Calculated properties

## GeO₄Si in #109
PBEsol results
mean atomic volume: 9 Å3/atom